Computed values

Ru-Ir-Ga compound Ru₂IrGa₃ [P4/mmm]; r2SCAN; ρλ product along the least favorable axis: 11.3 ×10⁻¹⁶ Ω m²
Hf-Co-Ga compound HfCoGa₅ [P4/mmm]; r2SCAN; ρλ product along the least favorable axis: 30.9 ×10⁻¹⁶ Ω m²
Hf-Ni-Al compound HfNi₄Al₃ [P4/mmm]; r2SCAN; ρλ product along the least favorable axis: 10.6 ×10⁻¹⁶ Ω m²
strontium antimonide Sr₃Sb [Pnma]; r2SCAN+rVV10; ρλ product along the least favorable axis: 275 ×10⁻¹⁶ Ω m²; current spin polarization: 99 %
EuRhTeO₆ [P3̄1c]; r2SCAN; ρλ product along the least favorable axis: 288 ×10⁻¹⁶ Ω m²; current spin polarization: 100 %
Nb4FeSi [I422]; r2SCAN; ρλ product along the least favorable axis: 23.3 ×10⁻¹⁶ Ω m²
niobium copper silicide NbCuSi₂ [P4/nmm]; r2SCAN; ρλ product along the least favorable axis: 48.2 ×10⁻¹⁶ Ω m²
La-Ru-Pd compound La₃RuPd₂ [P4/mmm]; r2SCAN; ρλ product along the least favorable axis: 19.8 ×10⁻¹⁶ Ω m²
Ba2Pd6GaBi [C2/m]; r2SCAN; ρλ product along the least favorable axis: 48.5 ×10⁻¹⁶ Ω m²
ordered Sc₃SiTe₁.₅Se₀.₅ [C2/m]; r2SCAN; ρλ product along the least favorable axis: 38.7 ×10⁻¹⁶ Ω m²
Ba-Ag-Zn compound BaAg₃Zn₂ [Cmcm]; r2SCAN; ρλ product along the least favorable axis: 32.7 ×10⁻¹⁶ Ω m²
Ta-V-Mo compound Ta₃VMo₄ [P4/mmm]; r2SCAN; ρλ product along the least favorable axis: 9.20 ×10⁻¹⁶ Ω m²
yttrium nickel germanide Y₃Ni₁₁Ge₄ [P6₃/mmc]; r2SCAN; ρλ product along the least favorable axis: 24.0 ×10⁻¹⁶ Ω m²
Ti-Rh-Ga compound Ti₅RhGa₆ [Immm]; r2SCAN; ρλ product along the least favorable axis: 20.8 ×10⁻¹⁶ Ω m²
NiAs-type TiSb; r2SCAN; ρλ product along the least favorable axis: 37.8 ×10⁻¹⁶ Ω m²
HfNiGa4 [Cmcm]; r2SCAN; ρλ product along the least favorable axis: 22.6 ×10⁻¹⁶ Ω m²
Sc5Mg4Pt4 [I4/m]; r2SCAN; ρλ product along the least favorable axis: 24.0 ×10⁻¹⁶ Ω m²
Sc-Hf-Zr compound ScHf₅Zr₃ [P6₃/mcm]; r2SCAN; ρλ product along the least favorable axis: 26.4 ×10⁻¹⁶ Ω m²
W-Cr-Pt compound WCr₂Pt₈ [Immm]; r2SCAN; ρλ product along the least favorable axis: 27.7 ×10⁻¹⁶ Ω m²
nickel copper germanide Ni₃Cu₂Ge [Cmmm]; r2SCAN; ρλ product along the least favorable axis: 18.1 ×10⁻¹⁶ Ω m²
Cu3Si [C2/m]; r2SCAN; ρλ product along the least favorable axis: 10.9 ×10⁻¹⁶ Ω m²
strontium platinum germanide Sr₂Pt₅Ge₃ [Ibam]; r2SCAN; ρλ product along the least favorable axis: 43.6 ×10⁻¹⁶ Ω m²
uranium palladium germanide UPd₂Ge₂ [I4/mmm]; r2SCAN; ρλ product along the least favorable axis: 18.8 ×10⁻¹⁶ Ω m²
zirconium germanide Zr₃Ge₂ [P4/mbm]; r2SCAN; ρλ product along the least favorable axis: 16.5 ×10⁻¹⁶ Ω m²